Calculated properties

| formula | case | theory | remark | result |
|---|---|---|---|---|
| aqueous [SiO(C2H5O2)(OH)2]⁻ | tetrahedral, singlet, ligand bound by 1 alcohol O, protonated at alcohol O; ligand, in any protonation state: ethylene glycol | ωB97M-V/SMD//B3LYP-D4 with no outer waters | - | Wiberg bond order from Si to the ligand's alcohol O 0.66; Si–oxo Wiberg bond index 1.03; smallest Si–O(hydroxide) Wiberg bond index (WBI) 0.68; highest Wiberg bond index (WBI) between Si and a hydroxide ligand 0.69 |
| Si32C16O48H32 supercell representing OSG (SiCOH) with one CH2 bridge per three oxygen bridges | reaction Si-O + HBr → Si-Br + H-O of one molecule with one Si-O bond, at one 1.62 Å bond picked as typical, with the attacked Si bonded to 4 O, and the leaving O to 2 Si at an angle of 144° to the bond | r²SCAN on r²SCAN+rVV10 geometries | the same calculation in r2SCAN+rVV10 missed its lab check on reaction energies; the glass is a bond-switching model; the attacked bond doesn't fully break | net reaction energy E_rxn (reference: molecule in vacuum and empty glass matrix, negative values favorable) 1.17 eV |